We ran SCAN on monoclinic HfCr2TiN2 (space group Pm, no. 6) (remark: doubtful: it includes the strain energy of another functional's geometry) and found that its formation energy is -0.95 eV atom⁻¹. When hexagonal Co2Si (dicobalt silicide) (space group P6_3/mmc, no. 194) is calculated with WC (remark: doubtful: it includes the strain energy of another functional's geometry), the formation energy is -0.40 eV atom⁻¹. When Co2Si (Pnma) is measured, the formation enthalpy is -27.6 kcal/mol (298 K, listed as formation energy). When MgCd2Cl6 (space group C2/m) is calculated with HSE06 (remark: doubtful: it includes the strain energy of another functional's geometry), the formation energy is -1.49 eV atom⁻¹. We ran r2SCAN-L on hexagonal Lu6PtIn2 (space group P-62m, no. 189) (remark: doubtful: it includes the strain energy of another functional's geometry) and found that its formation energy is -0.54 eV atom⁻¹.